Computed values

formula & symmetry & theory & result \\
\hline
YScAl$_{3}$N$_{5}$ & Imm2 & PBEsol & average bond length from Al to its 6 closest atoms 2.147 Å \\
YAl4N5 & C2/m & PBEsol & average bond length from Al to its 6 closest atoms 2.096 Å \\
ScAlTaNbO$_{8}$ & Cm & PBEsol & average bond length from Al to its 6 closest atoms 1.958 Å; average bond length from Sc to its 6 closest atoms 2.068 Å \\
Y4Sc2AlInN8 & P1 & PBE & average bond length from Al to its 6 closest atoms 2.333 Å \\
Sc5AlIn2N8 & P2 & PBEsol & average bond length from Al to its 6 closest atoms 2.147 Å; average bond length from In to its 6 closest atoms 2.306 Å \\
Sc$_{2}$In$_{2}$Al$_{3}$GaN$_{8}$ & C2/m & PBEsol & average bond length from Al to its 6 closest atoms 2.087 Å; average bond length from Ga to its 6 closest atoms 2.141 Å \\